DFT results

| crystal | space group | case | functional | remark | result |
|---|---|---|---|---|---|
| NaGaSe2 | Pna21 | (010) surface | HSE06, as a correction to r²SCAN | - | electron affinity (EA) from the HSE06 hybrid functional 3.20 eV; ionisation energy (IE) of the most stable crystal face calculated with HSE06 6.12 eV |
| BaNd2NiO5 | #71 | (010) slab | HSE06, as a correction to r²SCAN | about 0.9 eV less on a face of like energy; 4f levels left out | electron affinity (EA) from the HSE06 hybrid functional 2.47 eV; E_vac − E_VBM (HSE06) 5.96 eV |
| Al4La2O9 | #55 | (201) slab | HSE06, as a correction to r²SCAN | the crystal distorts in a learned potential | electron affinity (EA) from the HSE06 hybrid functional 1.70 eV; ionisation energy (IE) of the most stable crystal face calculated with HSE06 7.03 eV |
| Bi2O9Si3 | #176 | (0001) slab | HSE06, as a correction to r²SCAN | - | electron affinity (EA) from the HSE06 hybrid functional 0.17 eV; E_vac − E_VBM (HSE06) 5.44 eV |